First-principles data

bond scission CH3OH(a) → CH2OH(a) + H(a) on Ru(0001) with an ethylbenzene adlayer of 1.3 molecules/nm², 1.59 nm² cell, PhEt: ethylbenzene | RPBE//rev-vdW-DF2 (remark: not checked against measurements) | energy change of the surface reaction, each species adsorbed on its own 0.14 eV
reaction MoCp2* + O* → Mo(Cp)* + cyclo[CH(O)CHCHCHCH]* on Mo(321) | optB88-vdW//rev-vdW-DF2 (remark: this method puts whole depositions too far uphill) | energy change of the surface reaction, each species adsorbed on its own 1.42 eV
elementary step Ir(CH2CHCH2)(CO)* + * → Ir(CO)* + CH2CHCH2* on Ir(211) | optB88-vdW//rev-vdW-DF2 (remark: this method puts whole depositions too far uphill) | energy change of the surface reaction, each species adsorbed on its own -0.38 eV
CH3N* → CH2N* + H* step on the Si-terminated IrSi(011) slab (axes b < a < c) | RPBE//rev-vdW-DF2 (remark: not checked against measurements) | energy change of the surface reaction, each species adsorbed on its own -0.29 eV
amorphous SiO2 with 4.1 OH per nm², reaction [C5H13O2Si]* + Mo(cht)(CO)3 → [C5H13O2Si]Mo(cht)(CO)2* + CO (Mo(cht)(CO)3 = tricarbonyl(cycloheptatriene)molybdenum) at a full inhibitor layer of trimethoxy(propyl)silane (bound by Si(nPr)(OMe)3 + H* → SiC5H13O2* + CH4O; 2.8 per nm²), 1.45 nm² cell | r2SCAN+rVV10 (remark: not checked against measurements; one patch of a glass that a learned potential made; the slab has a lower form) | reaction energy with the products still adsorbed, referenced to the separated reactants 1.16 eV | energy of the separated products relative to the separated reactants 1.33 eV
otherwise bare Si(001)-(2×1) strained +1.5% in plane, reaction SiH2* → SiH* + H* (decomposition of an adsorbed fragment; the group's H moves to a surface Si atom that is two bonds from its site) bridging the two atoms of one dimer (Si and Si), 2.44 nm² supercell | HSE06-D3(BJ)//r2SCAN+rVV10 (remark: not checked against measurements; the path was followed in a higher electronic state) | energy of reaction 0.13 eV
reaction Rh(EtCp)(chd)* → Rh(chd)* + (EtCp)* on Rh(111), chd: 1,3-cyclohexadiene | rev-vdW-DF2 (remark: this method puts whole depositions too far uphill) | energy change of the surface reaction, each species adsorbed on its own -2.06 eV